Calculated properties

At the r2SCAN+rVV10 level, SnSiGe$_{2}$ (#6) (remark: doubtful: it includes the strain energy of another functional's geometry) shows a mixing enthalpy with respect to R3m SnGe$_{3}$ and R3m SnSi$_{3}$ of 1.560 meV atom⁻¹.

At the GGA-PBEsol level, BaScSiF (#129) (+1.5% biaxial strain parallel to (100), zero out-of-plane strain) (remark: without LO-TO splitting) shows an ω$_{max}$(Γ) of 304 cm^-1.

At the GGA-PBEsol level, Si$_{5}$C (#44) (remark: doubtful) shows an electron-phonon coupling parameter of 0.190 and an electron MFP at 300 K of 13.06 nm.

According to DD-RSH-CAM, InGa$_{2}$AlP$_{4}$ (#111) (same cell size and shape as InGa$_{2}$AlAs$_{4}$) has a calculated smallest direct gap of 1.655 eV.

At the GGA-PBEsol level, YTiPt$_{4}$Al$_{2}$ (#187) shows a mean density of states in a window of roughly ±0.2 eV centred on E$_{F}$ of 0.670 states/eV per atom, a polycrystalline shear modulus in the Voigt-Reuss-Hill approximation of 45.60 GPa, a polycrystalline Young's modulus (Hill) of 125.1 GPa, a stiffness matrix element C11 of 250.6 GPa, a stiffness matrix element C12 of 146.2 GPa and a stiffness matrix element C13 of 110.3 GPa.

According to HSE, BaAl$_{2}$Ga$_{2}$ (#139) has a mean density of states in a window of roughly ±0.2 eV centred on E$_{F}$ of 0.151 states/eV per atom.

At the r²SCAN level, CsInS$_{2}$ (#119) shows a lowest zone-center optical phonon frequency (negative if imaginary) of 59.24 cm^-1, a mean phonon thermal conductivity κ$_{ph}$ at a temperature of 300 K of 2.741 W/(m K), a lattice contribution to the thermal conductivity normal to the c axis at 300 K of 3.296 W/(m K), a lattice thermal conductivity parallel to c (300 K) of 1.630 W/(m K) and an isotopically pure lattice thermal conductivity κ$_{pure}$ at 300 K, averaged over x, y and z of 2.748 W/(m K).

According to r2SCAN+rVV10, K$_{2}$Ca$_{2}$I$_{5}$Br (#1) has a mixing enthalpy with respect to R-3 KCaBr$_{3}$ and R-3 KCaI$_{3}$ of 3.361 meV atom⁻¹.

At the HISS level, PtRhCu$_{2}$ (#65) shows a mean density of states in a window of roughly ±0.2 eV centred on E$_{F}$ of 0.614 states/eV per atom and an average electron speed at the Fermi level of 5.174 10⁵ m/s.

At the GGA-PBEsol level, Zr2TaRu6Al3 (Cmmm) shows a Debye temperature Θ$_{D}$ from the average sound velocity of 423.2 K.

According to rigid-ion Morse (force field), rhombohedral barium titanate (under biaxial strain of +0.8% in the (0001) plane) (remark: doubtful) has an E(ε) − E(0) of 1.874 meV atom⁻¹ and an average in-plane normal stress (+ tensile, − compressive) of 2.901 GPa.

According to HSE, FrCs3At4 (Im-3m) has an electron band mass of 0.24 m_e.